First-principles data

A C atom (bonded to 3 H and N; one of 2 alike) of intact adsorbed HNMe2 on hydroxylated m-HfO2(-111) slab with 2.3 singly coordinated and 2.3 bridge-bonded OH groups per nm² of surface (adsorption density 0.76 nm⁻²) was studied in r2SCAN on r2SCAN+rVV10 geometries, where its initial-state Bader charge of C (no core hole) equals 0.35 e, its Q_Bader of C (final state, incl. core-hole charge) equals -0.78 e, its increase in the adsorbate's Bader electron population with the core hole (an overestimate of the charge transfer) equals 0.12 and its full span of initial-state C 1s XPS shifts within the set of like atoms (highest − lowest) equals 0.25 eV.

substitutional aluminum at the Hf site in the 180° polarization domain wall lying on (100) in Pca2_1 Hf0.5Zr0.5O2 (wall propagation with O ions staying in their original cation tetrahedra, tetragonal pattern conserved, in-register polar layers, layer-by-layer cation alternation along the c axis, defect in charge state -1 at (0, 0, 0) of the nonpolar parent phase's cell, 1 defect per 51 Å² of domain wall) was studied in HSE06 on r2SCAN+rVV10 geometries (remark: not checked against measurements; the fixed cell favours places midway through a step; depends on the cell's width; uncorrected for its images' field, which can attract the wall), where its ΔE‡ of the domain-wall step through the defect, easier direction equals 0.088 eV, its energy barrier for the DW to step through the point defect, hard direction of motion equals 0.089 eV, its overall migration barrier of the domain wall past the defect in the easier direction equals 0.321 eV and its highest overall energy barrier for domain-wall motion past the defect in the harder direction equals 0.347 eV.

The reaction Mg* + 2 Cl* + 2 PMe3(g) → Mg vacancy + MgCl2(PMe3)2(g) at a top Mg atom (originally bonded to 5 Cl) on MgCl2(10-14) facet (surface unit cell of 1.56 nm²) was studied in r2SCAN+rVV10 (remark: not checked against measurements), where its overall energy of reaction per atom etched equals 1.21 eV.

Within transition-state theory on rev-vdW-DF2//r2SCAN+rVV10, the etch step (*O)3Si(NH2) + H2O(g) → (*O)3Si(OH) + NH3(g) (H2O replacing NH2) on α-cristobalite SiO2(101) slab terminated by 4.9 single Si–OH groups per nm² of surface (1.63 nm² supercell) (remark: r2SCAN+rVV10 missed its lab check on barriers) is found to have a log10 of the elementary-step rate per free surface site in s⁻¹ from the gas at p = 1 Torr and T = 25 °C of -9.0, a log10 of the elementary-step rate per free surface site in s⁻¹ from the gas at p = 1 Torr and T = 250 °C of -4.0, a log10 of the elementary-step rate per free surface site in s⁻¹ from the gas at p = 1 Torr and T = 600 °C of -1.2, a log10 k (k in s⁻¹, reaction from the adsorbed state, 25 °C) of -8.7, a log10 k (k in s⁻¹, reaction from the adsorbed state, 250 °C) of 0.8 and a log10 k (k in s⁻¹, reaction from the adsorbed state, 600 °C) of 5.9.